We ran r2SCAN meta-GGA on RbBi2 in Fd-3m and found that its density is 7.49 g/cm³, its energy above competing phases is -33 meV/atom, its cohesive energy is 2.12 eV/atom and its states at Fermi level is 0.41 per eV per atom.
We ran r2SCAN meta-GGA on monoclinic Ga2S3 and found that its density is 3.56 g/cm³, its energy above competing phases is -32 meV/atom and its cohesive energy is 3.72 eV/atom. Measurements on it find a density of 3.65 g/cm³ (298 K) and a cohesive energy of 3.92 eV per atom (heats of formation).
We ran r2SCAN meta-GGA on C40 HfSn2 and found that its density is 10.34 g/cm³, its energy above competing phases is -2 meV/atom, its cohesive energy is 4.56 eV/atom and its states at Fermi level is 0.38 per eV per atom.
We ran r2SCAN meta-GGA on Y2SiTe in I41/amd and found that its density is 5.03 g/cm³, its energy above competing phases is 61 meV/atom, its cohesive energy is 5.04 eV/atom and its states at Fermi level is 0.12 per eV per atom.
We ran r2SCAN meta-GGA on CrNbO4 in I41md and found that its density is 5.33 g/cm³, its energy above competing phases is 9 meV/atom and its cohesive energy is 6.25 eV/atom.
When V2Mo2O11 in C2/m is calculated with r²SCAN+U, the density is 3.86 g/cm³ and the energy above competing phases is 30 meV/atom.
When RhPdP in P4/nmm is calculated with r2SCAN meta-GGA, the density is 9.24 g/cm³, the energy above competing phases is 12 meV/atom, the cohesive energy is 4.99 eV/atom and the states at Fermi level is 0.17 per eV per atom.
We ran r2SCAN meta-GGA on YZr5N6 in P-3m1 and found that its density is 7.02 g/cm³, its cohesive energy is 7.05 eV/atom and its states at Fermi level is 0.285 per eV per atom.